At the r2SCAN+rVV10 level, LaHBrCl (R3m, rhombohedral) shows an E_form of -2.00 eV per atom.